First-principles data

1. monoclinic hafnium oxide in P2$_{1}$/c, no. 14, Si-C pair (Si$_{\mathrm{Hf}}$–C$_{\mathrm{O}}$), charge -2, at a 4-fold site of O, C1 symmetry, local vibrational mode: the highest of 2, mainly a stretch of O-Si: r²SCAN (remark: its lab check passed, but had no case like this) harmonic vibrational wavenumber 903 cm^-1, harmonic LVM frequency ω with ³⁰Si instead of ²⁸Si as the defect Si atom 899 cm^-1, harmonic vibrational frequency with ¹⁸O substituted for ¹⁶O at an O site 1.67 Å from the defect Si atom 866 cm^-1
2. α-alumina, H-Zr pair (H$_{\mathrm{i}}$–Zr$_{\mathrm{Al}}$), charge -2, C3 symmetry, local vibrational mode: the 2nd highest of 2, a bend or wag of H across its bonds to Al and Zr, 2-fold degenerate: RPBE at r2SCAN's lattice harmonic vibrational wavenumber 1085 cm^-1
3. Si(100)-(2×1), with one H on each dimer atom, band of the bend of CH bonded to two C and Hf (mixed with the rock of CH3 bonded to N; the 3rd highest in wavenumber of 6 such; 2 modes per cell) at the reacting site after the step Si-H* + HfCp(NMe2)3 → Si-Hf(C5H5)(NMe2)2* + HNMe2, 1.2 nm² cell: PBEsol (remark: the product may have lower forms) intensity-weighted average harmonic wavenumber 1035 cm^-1
4. hydroxylated bixbyite-type In$_{2}$O$_{3}$(111) (3.4 bridging OH nm⁻²), band of the symmetric Si-C stretch of CH3 bonded to Si (one mode per cell) at the reacting site after the step O-H* + SiMe3(NMe2) → O-SiMe3* + HNMe2, 1.8 nm² cell: rev-vdW-DF2 (remark: such values missed their lab check in r2SCAN+rVV10; the product may have lower forms) ω$_{harm}$ 594 cm^-1
5. β-Si$_{3}$N$_{4}$(0001) with NH$_{2}$ and NH coverages of 6.0 and 6.0 nm⁻², band of the antisymmetric Mo-F stretch of F bonded to Mo (mixed with the wag of NH2 bonded to Si; motion of the slab's own bonds; 5 modes per cell) at the reacting site before the step N-MoF5* + N2H4 → N-MoF4(NHNH2)* + HF (earlier: MoF6 binds at N-H and loses F as HF; one surface proton had also moved), 1.5 nm² cell: r2SCAN+rVV10 (remark: such values missed their lab check in r2SCAN+rVV10; less sure, as it couples to atoms that were held) intensity-weighted average harmonic wavenumber 548 cm^-1, harmonic wavenumber with deuterium substituted for hydrogen 520 cm^-1
6. quartz (silica) in P3$_{2}$21, no. 154, H-S pair (H$_{\mathrm{i}}$–S$_{\mathrm{O}}$), charge +1, C1 symmetry, local vibrational mode: the 2nd highest of 2, a bend or wag of H across its bond to S, in a phonon gap: r²SCAN (remark: its lab check passed, but had no case like this; may lie within the host's longitudinal optical band) harmonic vibrational wavenumber 883 cm^-1
7. gaseous Co(CO), name: carbonylcobalt: ωB97X-D3(BJ) mode 1 harmonic frequency (4 modes sorted low to high) 359 cm^-1, mode 2 harmonic frequency (4 modes sorted low to high) 360 cm^-1, mode 3 harmonic frequency (4 modes sorted low to high) 519 cm^-1, mode 4 harmonic frequency (4 modes sorted low to high) 2064 cm^-1
8. otherwise H-covered Ge(110), band of the bend of GeH bonded to three Ge (2 modes per cell) at the reacting site before the step SiH3CH3(g) → SiH2CH3* + H* (at two bonded surface atoms (bare Ge and bare Ge)), 1.4 nm² cell: PBEsol intensity-weighted average harmonic wavenumber 545 cm^-1
9. 4H-silicon carbide, H-O pair (H$_{\mathrm{i}}$–O$_{\mathrm{C}}$), 4H polytype, charge +1, C1 symmetry, local vibrational mode: the 4th highest of 4, in a phonon gap: r²SCAN (remark: its lab check passed, but had no case like this; the structure may be metastable in r2SCAN) harmonic vibrational wavenumber 644 cm^-1
10. diamond(111) with each topmost C atom bonded to one H atom, band of the bend of CH bonded to three C (mixed with the umbrella of CH3 bonded to Si; 7 modes per cell) at the reacting site after the step C-H* + SiMe3(NMe2) → C-SiMe3* + HNMe2, 0.9 nm² cell: PBEsol (remark: the product may have lower forms) intensity-weighted average harmonic wavenumber 1213 cm^-1
11. gaseous HfH3, name: hafnium trihydride: ωB97X-D3(BJ) mode 1 harmonic frequency (6 modes sorted low to high) 156 cm^-1, mode 2 harmonic frequency (6 modes sorted low to high) 640 cm^-1, mode 3 harmonic frequency (6 modes sorted low to high) 640 cm^-1, mode 4 harmonic frequency (6 modes sorted low to high) 1613 cm^-1, mode 5 harmonic frequency (6 modes sorted low to high) 1613 cm^-1, mode 6 harmonic frequency (6 modes sorted low to high) 1679 cm^-1
12. HfZrO$_{4}$ (HZO) in Pc, no. 7, N on the O site, polar orthorhombic phase, Hf and Zr in alternate (001) planes, charge +3, at a 3-fold site of O, C1 symmetry, local vibrational mode: the highest of 2, mainly a stretch of O-N: HSE06 at r2SCAN's lattice (remark: its lab check passed, but had no case like this; the structure may be metastable in r2SCAN) harmonic vibrational wavenumber 999 cm^-1
13. sinoite (disilicon dinitride oxide), N-F pair (N$_{\mathrm{O}}$–F$_{\mathrm{O}}$), charge 0, Cs symmetry, local vibrational mode: the highest of 2, an asymmetric Si-N-Si stretch: r²SCAN (remark: its lab check passed, but had no case like this) harmonic vibrational wavenumber 1326 cm^-1, harmonic frequency ω with nitrogen-15 substituted for the defect's nitrogen-14 atom 1292 cm^-1
14. otherwise clean GaN(10-10), loss peak (mostly the N-H stretch of NH bonded to three Ga) in the infrared difference spectrum (after less before, reacting groups only, field normal to the surface, 20 cm-1 line width) of the step H* + H* → H2(g) (at two bonded surface atoms (Ga-H and N-H)), 1.3 nm² cell: r2SCAN+rVV10 (remark: the product may have lower forms) ω$_{harm}$ 3428 cm^-1
15. gaseous ReS3, name: rhenium trisulfide: ωB97X-D3(BJ) mode 1 harmonic frequency (6 modes sorted low to high) 83 cm^-1, mode 2 harmonic frequency (6 modes sorted low to high) 174 cm^-1, mode 3 harmonic frequency (6 modes sorted low to high) 174 cm^-1, mode 4 harmonic frequency (6 modes sorted low to high) 583 cm^-1, mode 5 harmonic frequency (6 modes sorted low to high) 588 cm^-1, mode 6 harmonic frequency (6 modes sorted low to high) 588 cm^-1
16. (10-10) face of AlN whose topmost Al atoms each carry one NH$_{2}$ and whose topmost N atoms each carry one H, band of the symmetric N-H stretch of weakly hydrogen-bonded NH2 bonded to Al (4 modes per cell) at the reacting site before the step N-H* + Hf(NMe2)4 → N-Hf(NMe2)3* + HNMe2, 0.9 nm² cell: r2SCAN+rVV10 intensity-weighted average harmonic wavenumber 3446 cm^-1, harmonic wavenumber with deuterium substituted for hydrogen 2497 cm^-1